Computed values

hydroxylated (0001) surface of α-Al₂O₃ with a bridging OH density of 15.3 nm⁻², reaction O-H* + O-Co(C5H5)* → (O)2Co* + CpH (later ligand exchange; following O-H* + CoCp2 → O-Co(C5H5)* + CpH; the grafted Co is bonded to one O and two OH of the surface), 1.37 nm² cell by RPBE//r2SCAN+rVV10 (remark: r2SCAN+rVV10 missed its lab check on barriers; a spin crossing wasn't calculated; the path ends above the lowest product, and the step's own rise may be far lower; the reference surface isn't in its lowest form; the surface rearranged as it relaxed) → ΔE‡_overall, largest rise from any state to a subsequent one, desorption step included 1.71 eV
inward diffusion of N at the Ru(10-11) surface, 1.5 N atoms/nm², from its most stable site up to 2.15 Å deep to that 2.15 to 4.3 Å deep by RPBE on rescaled rev-vdW-DF2 geometries (remark: the same calculation in rev-vdW-DF2 missed its lab check) → zero-point-exclusive overall barrier height 1.77 eV